DFT results

Crystal, Method, Remark, Static relative permittivity
amorphous In₀.₅₇Zn₀.₂₆Sn₀.₁₁Hf₀.₀₆O₁.₄₅₅, r²SCAN, a learned potential made the glass, 15.4
amorphous Al₀.₆₈Mg₀.₂₅B₀.₀₇O₁.₃₇₅, r²SCAN, a learned potential made the glass, 8.36